[rev-vdW-DF2] loss of one H atom from adsorbed Ir(CH2CHCH2)3 to the Ir(111) surface, leaving Ir(CH2CHCH2)2(CH2CHCH)* and H*, at a CO precoverage of 5.6 per nm², surface cell area 1.61 nm² (remark: the barrier may be too high, as the path starts above the reactants' lowest state): stretched C-H bond length in the TS geometry (bond breaking) = 1.48 Å, modulus of the imaginary harmonic frequency of the transition structure on a rigid slab = 600 cm^-1, net Bader charge on the adsorbate in the activated complex = 0.22 e, ZPVE correction to the forward barrier height = -0.19 eV